Simulation summary

reaction MeCpH* → (MeCp)* + H* on Sc/Si-terminated ScSi(010) (axes c < a < b), MeCpH: 1-methylcyclopentadiene by RPBE//rev-vdW-DF2 (remark: not checked against measurements) => reaction energy (each species adsorbed separately) -1.17 eV
the reaction Zn(C2H5)2F* → Zn(C2H5)F* + C2H5* on Ru(0001) by RPBE//rev-vdW-DF2 (remark: this method puts whole depositions too far uphill) => reaction energy (each species adsorbed separately) -0.91 eV
a-SiO2 (1.4 free OH nm⁻²), etch step (*O)SiF3 + HF(g) + H2O(g) → *OH + H2O(g) + SiF4(g) (HF breaking the last Si-O back bond, with H2O as the proton's relay; once the site has reacted with 2 HF), four-coordinate Si site, Si-F = 1.56/1.57/1.58 Å and Si-O = 1.59 Å in the initial state, 1.59 Å bond dissociates, 1.45 nm² periodic cell by RPBE//r²SCAN+rVV10 (remark: not checked against measurements; one patch of a glass that a learned potential made; one site of one small amorphous model; the surface is metastable, as it has a lower form) => reaction energy (from the separated reactants to the separated products) -0.39 eV, reaction energy (from the separated reactants to the separated products, at the best site found) -0.47 eV, reaction energy (from the separated reactants to the adsorbed products, before desorption) -0.29 eV, desorption energy of both gaseous products -0.10 eV
decomposition of adsorbed SiH2N(C(CH3)(NCH(CH3)2))(CH(CH3)2) to adsorbed N,N'-diisopropylacetamidinate and adsorbed SiH2 on Cu(111), iPr-amd: N,N'-diisopropylacetamidinate by r²SCAN+rVV10//rev-vdW-DF2 (remark: not checked against measurements) => reaction energy (each species adsorbed separately) 0.35 eV